Calculated properties

La2HfN2Se2 (I4/mmm), holes; HSE06+SOC; maximum PF/τ at 300 K: 4.5 ×10¹⁰ W/(m K² s); maximum PF/τ at 600 K: 13 ×10¹⁰ W/(m K² s); maximum PF/τ at 900 K: 24 ×10¹⁰ W/(m K² s)
BaGa₂SiS₆ (P1), n-type conduction; r2SCAN+SOC; (PF/τ)_max (300 K, abs(S) ≥ 100 μV/K): 3.5 ×10¹⁰ W/(m K² s); (PF/τ)_max (600 K, abs(S) ≥ 100 μV/K): 19 ×10¹⁰ W/(m K² s)
CaAl₂TiO₆ (C2/c), holes; r2SCAN+SOC (remark: The holes are so heavy that they may hop rather than move in bands, which the calculation assumes); maximum PF/τ at 300 K: 6.2 ×10¹⁰ W/(m K² s); maximum PF/τ at 600 K: 7.1 ×10¹⁰ W/(m K² s); maximum PF/τ at 900 K: 7.9 ×10¹⁰ W/(m K² s)
Na2AuBi (Cmcm), electrons; HSE06+SOC; maximum PF/τ at 300 K: 8.6 ×10¹⁰ W/(m K² s); maximum PF/τ at 600 K: 26 ×10¹⁰ W/(m K² s); maximum PF/τ at 900 K: 51 ×10¹⁰ W/(m K² s)
ferroselite (iron diselenide), holes; r2SCAN+SOC (remark: The undoped crystal's own electrons and holes change the coefficient by 10 μV/K or more up to 10¹⁸ per cm³ at 600 K and up to 10¹⁹ at 900 K, and the second set's often at heavier doping and lower temperature too. Those values hang on the gap, and on giving electrons and holes the same relaxation time. r2SCAN usually makes a gap too narrow); maximum PF/τ at 300 K: 11 ×10¹⁰ W/(m K² s); maximum PF/τ at 600 K: 37 ×10¹⁰ W/(m K² s); maximum PF/τ at 900 K: 58 ×10¹⁰ W/(m K² s)
Ba₂TeF₂ (I4/mmm), holes; r2SCAN+SOC; maximum PF/τ at 300 K: 23 ×10¹⁰ W/(m K² s); maximum PF/τ at 600 K: 51 ×10¹⁰ W/(m K² s); maximum PF/τ at 900 K: 72 ×10¹⁰ W/(m K² s)
Ca₃AsBr₃ (Pm3̄m), n-type conduction; HSE06+SOC; maximum PF/τ at 300 K: 11 ×10¹⁰ W/(m K² s); maximum PF/τ at 600 K: 32 ×10¹⁰ W/(m K² s); maximum PF/τ at 900 K: 58 ×10¹⁰ W/(m K² s)
Ag₃In(AsO₄)₂ (C2/m), holes; HSE06+SOC; maximum PF/τ at 300 K: 11 ×10¹⁰ W/(m K² s); maximum PF/τ at 600 K: 13 ×10¹⁰ W/(m K² s); maximum PF/τ at 900 K: 12 ×10¹⁰ W/(m K² s)
PtIn₆Ga₂O₈ (Fm3̄m), holes; HSE06+SOC; maximum PF/τ at 300 K: 16 ×10¹⁰ W/(m K² s); maximum PF/τ at 600 K: 18 ×10¹⁰ W/(m K² s); maximum PF/τ at 900 K: 18 ×10¹⁰ W/(m K² s)
ramsdellite titanium dioxide, n-type conduction; r2SCAN+SOC; maximum PF/τ at 300 K: 16 ×10¹⁰ W/(m K² s); maximum PF/τ at 600 K: 37 ×10¹⁰ W/(m K² s); maximum PF/τ at 900 K: 47 ×10¹⁰ W/(m K² s)
Ba4CaF10 (I4/m), electrons; HSE06+SOC; maximum PF/τ at 300 K: 3.0 ×10¹⁰ W/(m K² s); maximum PF/τ at 600 K: 8.5 ×10¹⁰ W/(m K² s); maximum PF/τ at 900 K: 15 ×10¹⁰ W/(m K² s)
SrO2 (I4/mmm), electrons; r2SCAN+SOC; (PF/τ)_max (300 K, abs(S) ≥ 100 μV/K): 4.4 ×10¹⁰ W/(m K² s)